Simulation summary

harmonic transition-state theory on r2SCAN+rVV10//rev-vdW-DF2 run on elementary step MoOI2* + * → MoI2* + O* on Mo(110) (remark: the same calculation in rev-vdW-DF2 missed its lab check on barriers; the saddle has no imaginary mode on a rigid slab) finished: log10 of the forward rate constant in s⁻¹ (200 °C) = 11.1, log10 of the forward rate constant in s⁻¹ (300 °C) = 11.4, log10 of the forward rate constant in s⁻¹ (400 °C) = 11.5